First-principles data

Q: What does DFT (r2SCAN) give for Al3 Co3 Si4 (Im3̄m)?
A: The net magnetic moment μ is 0.00 μB/atom.

Q: What does r2SCAN+U+rVV10 give for O9 Sr2 V3 (Cc)?
A: The net magnetic moment μ is 0.00 μB/atom.

Q: What does DFT (PBEsol) give for Ba7Cu24ZrO32 (P1) (remark: the magnetic order is undecided)?
A: The net magnetic moment μ is 0.03 μB/atom.

Task: estimate the DFT (r2SCAN) result for K2Ge2Si2O7 (P-3m1).
Answer: net magnetic moment μ 0.00 μB/atom